{"compound": "zinc-blende GeSi", "space_group": "F-43m", "system": "manganese substitutional on germanium", "method": "hybrid DFT (HSE06)", "remark": "a charge may not be stable; this method missed its lab check", "lowest stable defect charge state [e]": -2}
{"compound": "O6 Pb2 Ti1 Zr1", "space_group": "R3m", "system": "interstitial arsenic", "method": "r2SCAN with HSE06 band edges", "remark": "a lower state may be missing; the guest may have taken a host atom's site", "lowest stable defect charge state [e]": -3}
{"compound": "ZrO2", "space_group": "Pca21", "system": "Ni on Zr's site", "method": "hybrid DFT (HSE06)", "remark": "a charge may not be stable; a further charge may be stable; this method missed its lab check", "lowest stable defect charge state [e]": -4}
{"compound": "rhombohedral Bi2Te3", "space_group": "R-3m", "system": "interstitial carbon", "method": "hybrid DFT (HSE06)", "remark": "a lower state may be missing; this method missed its lab check", "lowest stable defect charge state [e]": -2}
{"compound": "cubic Y2O3", "space_group": "Ia-3", "system": "Ta on Y's site, on the 24d site with 6 O neighbours at a mean 2.28 Å", "method": "DD-RSH-CAM", "remark": "a charge may not be stable; the carriers may be the host's own", "lowest stable defect charge state [e]": -2}
{"compound": "sapphire (Al2O3)", "system": "interstitial palladium", "method": "r2SCAN with HSE06 band edges", "remark": "a further charge may be stable; a lower state may be missing", "lowest stable defect charge state [e]": -2}
{"compound": "tetragonal PbTiO3", "system": "interstitial chromium", "method": "hybrid DFT (HSE06)", "remark": "a lower state may be missing; a further charge may be stable; this method missed its lab check", "lowest stable defect charge state [e]": 0.00}
{"compound": "hexagonal La2O3", "space_group": "P-3m1", "system": "scandium substitutional on lanthanum", "method": "r2SCAN with HSE06 band edges", "remark": "a further charge may be stable", "lowest stable defect charge state [e]": -1}
{"compound": "C-type Sc2O3", "system": "boron substitutional on scandium, at the 24d position, 6 × O at ⟨d⟩ = 2.12 Å", "method": "r2SCAN with HSE06 band edges", "remark": "a further charge may be stable", "lowest stable defect charge state [e]": -2}
{"compound": "As1 Ga1", "system": "interstitial ruthenium", "method": "DD-RSH-CAM", "remark": "a lower state may be missing; this method missed its lab check", "lowest stable defect charge state [e]": 0.00}
{"compound": "ferroelectric LiTaO3", "system": "ruthenium substitutional on lithium", "method": "DD-RSH-CAM", "remark": "a further charge may be stable", "lowest stable defect charge state [e]": -1}
{"compound": "In1 N1", "system": "interstitial oxygen", "method": "r2SCAN with HSE06 band edges", "remark": "a lower state may be missing; a further charge may be stable; this method missed its lab check", "lowest stable defect charge state [e]": 0.00}
{"compound": "B-Nb2O5", "system": "phosphorus substitutional on niobium", "method": "hybrid DFT (HSE06)", "remark": "a charge may not be stable", "lowest stable defect charge state [e]": -2}
{"compound": "Dy2O3", "space_group": "Ia-3", "system": "interstitial N", "method": "DD-RSH-CAM", "remark": "a lower state may be missing; the guest may have taken a host atom's site; a further charge may be stable; this method missed its lab check", "lowest stable defect charge state [e]": -3}
{"compound": "2H-WSe2", "space_group": "P63/mmc", "system": "Zr on W's site", "method": "DD-RSH-CAM", "lowest stable defect charge state [e]": -2}
{"compound": "GeSi3", "space_group": "P-4m2", "system": "interstitial Ti, an ordered alloy", "method": "r2SCAN with HSE06 band edges", "remark": "a lower state may be missing; this method missed its lab check", "lowest stable defect charge state [e]": 0.00}
{"compound": "beta-Ga2O3", "space_group": "C2/m", "system": "strontium substitutional on gallium, Wyckoff letter i, multiplicity 4, bonded to 6 O, mean bond length 2.00 Å", "method": "DD-RSH-CAM", "remark": "a lower state may be missing; a further charge may be stable; this method missed its lab check", "lowest stable defect charge state [e]": -1}
{"compound": "HfZrO4", "space_group": "P-1", "system": "Ge on Hf's site, an ordered alloy", "method": "hybrid DFT (HSE06)", "lowest stable defect charge state [e]": -2}
{"compound": "MgAl2O4 spinel", "space_group": "Fd-3m", "system": "hafnium substitutional on aluminum", "method": "DD-RSH-CAM", "remark": "a charge may not be stable; a lower state may be missing; a further charge may be stable; this method missed its lab check", "lowest stable defect charge state [e]": -2}
{"compound": "baddeleyite-type HfO2", "system": "rhodium substitutional on hafnium", "method": "DD-RSH-CAM", "remark": "a further charge may be stable", "lowest stable defect charge state [e]": -3}
{"compound": "β-Si3N4", "system": "rhenium substitutional on silicon", "method": "DD-RSH-CAM", "remark": "a further charge may be stable; the carriers may be the host's own; a charge may not be stable", "lowest stable defect charge state [e]": -5}
{"compound": "4H-SiC", "space_group": "P63mc", "system": "interstitial Ta", "method": "DD-RSH-CAM", "remark": "a lower state may be missing; this method missed its lab check", "lowest stable defect charge state [e]": -1}
{"compound": "3R-MoS2", "system": "iron substitutional on molybdenum", "method": "r2SCAN+rVV10 with HSE06 band edges", "remark": "a further charge may be stable; a charge may not be stable; this method missed its lab check", "lowest stable defect charge state [e]": -2}
{"compound": "Al7 Ga1 N8", "space_group": "Cm", "system": "chromium substitutional on gallium, ordered phase of the alloy", "method": "DD-RSH-CAM", "remark": "a charge may not be stable; this method missed its lab check", "lowest stable defect charge state [e]": -2}